First-principles data

Compound, Space group, System, Method, Remark, Result
monoclinic Al7InN8, Cm, "rhenium at the indium position, alloy with ordered site occupancies", DD-RSH-CAM, -, highest stable charge q 4 e; lower limit of the stable charge states -1 e
clausthalite (lead(II) selenide), -, tungsten interstitial defect, r²SCAN+rVV10 with HSE06 band edges, a lower state may be missing; a further charge may be stable; this method missed its lab check, highest stable charge q 4 e; lower limit of the stable charge states 2 e
cubic dysprosium(III) oxide (Dy2O3), Ia-3, nitrogen at the oxygen position, r²SCAN with HSE06 band edges, a further charge may be stable; this method missed its lab check, highest stable charge q 4 e
rhombohedral lanthanum aluminum oxide, -, fluorine interstitial defect, r²SCAN with HSE06 band edges, a lower state may be missing, highest stable charge q 1 e; lower limit of the stable charge states -1 e
ceria (cerium(IV) oxide), Fm-3m, erbium at the cerium position, hybrid DFT (HSE06), not checked against measurements, highest stable charge q 3 e; lower limit of the stable charge states -1 e
InAl3As4, P-43m, "interstitial Zn, an ordered alloy", r²SCAN with HSE06 band edges, a further charge may be stable; a lower state may be missing, highest stable charge q 2 e; lower limit of the stable charge states 0.00 e
magnesium aluminum oxide spinel, Fd-3m, cadmium at the aluminum position, r²SCAN with HSE06 band edges, a further charge may be stable; this method missed its lab check, highest stable charge q 0.00 e; lower limit of the stable charge states -1 e
Ga3AlP4, P-43m, "Ca on Ga's site, an ordered alloy", DD-RSH-CAM, this method missed its lab check, highest stable charge q 0.00 e; lower limit of the stable charge states -1 e